Calculated properties

## monoclinic ordered Hf0.5Zr0.5Cl4 (P2, No. 3), at 8 GPa
PBE+D3(BJ) results
maximum distance from Zr to its first-shell neighbors: 2.606 Å
(V − V_0)/V_0: -22.51 %

## HfZrSi2O8 (C222), +1% uniaxial strain along [100]
PBE results
maximum distance from Zr to its first-shell neighbors: 2.183 Å
mean strain normal to the load axis: -0.329 %

## orthorhombic ordered Zr0.25Ti0.75N (Cmmm, No. 65)
r2SCAN results
maximum distance from Zr to its first-shell neighbors: 2.238 Å

## monoclinic Pb3Zr2TiO9 (Pm, No. 6), under biaxial strain of -0.8% in the (010) plane
r2SCAN results
maximum distance from Zr to its first-shell neighbors: 2.229 Å
strain perpendicular to the (010) plane: 0.589 %

## monoclinic CaZrTa2O8 (C2, No. 5), under biaxial strain of -0.5% in the (100) plane
PBEsol results
maximum distance from Zr to its first-shell neighbors: 2.363 Å
strain perpendicular to the (100) plane: 0.336 %

## ZrTa3Si2 (Pmc21), +3% biaxial strain in the (001) plane
PBE results
maximum distance from Zr to its first-shell neighbors: 3.494 Å
strain perpendicular to the (001) plane: -2.320 %

## orthorhombic BaSrZr2O6 (Amm2, No. 38)
PBEsol results
maximum distance from Zr to its first-shell neighbors: 2.106 Å

## triclinic ordered ZrBr1.5Cl2.5 (P1, No. 1), under biaxial strain of -1% in the (001) plane
PBE+D3(BJ) results
maximum distance from Zr to its first-shell neighbors: 2.821 Å
strain perpendicular to the (001) plane: 0.865 %

## monoclinic Zr2TiGeO8 (Cm, No. 8), under biaxial strain of -1.2% in the (010) plane
r2SCAN results
maximum distance from Zr to its first-shell neighbors: 2.196 Å
strain perpendicular to the (010) plane: 0.970 %

## triclinic Hf2ZrSi3N8 (P1, No. 1)
PBEsol results
maximum distance from Zr to its first-shell neighbors: 2.214 Å

## HfZrN (Cmmm), at 8 GPa
PBEsol results
maximum distance from Zr to its first-shell neighbors: 2.222 Å
(V − V_0)/V_0: -3.659 %

## monoclinic ordered Hf0.5Zr0.5O2 (P2_1/c, No. 14), under biaxial strain of +3% in the (001) plane
PBEsol results
maximum distance from Zr to its first-shell neighbors: 2.142 Å
strain perpendicular to the (001) plane: -2.406 %

## monoclinic ordered Hf0.5Zr0.5Se2 (Pc, No. 7), under biaxial strain of +2% in the (010) plane
PBE results
maximum distance from Zr to its first-shell neighbors: 2.889 Å
strain perpendicular to the (010) plane: -1.270 %

## monoclinic Hf2ZrWC4 (C2/m, No. 12), under biaxial strain of -1% in the (100) plane
r2SCAN results
maximum distance from Zr to its first-shell neighbors: 2.295 Å
strain perpendicular to the (100) plane: 0.606 %

## Ba3ZrTi2O9 (Pmm2), at 4 GPa
r2SCAN results
maximum distance from Zr to its first-shell neighbors: 2.125 Å
(V − V_0)/V_0: -2.597 %

## Hf2Zr2Se5Te3 (Pm), -1.2% biaxial strain in the (100) plane
PBE+D3(BJ) results
maximum distance from Zr to its first-shell neighbors: 2.921 Å
strain perpendicular to the (100) plane: 0.752 %